Computed values

compound	system	theory	remark	activation energy of the defect's diffusivity (charge +1, 100 to 400 °C) [eV]	log10 of the diffusivity's Arrhenius prefactor in cm²/s (charge +1, 100 to 400 °C)
interstitial H in amorphous InGaZnO4 of low density (5.53 g/cm³)	168-atom sample no. 2	DD-PBE0 + transition-state theory with r2SCAN prefactors	a learned potential made the glass; the activation energy is too high, to judge by measurements; the highest saddle's energy is only estimated	1.36	-1.0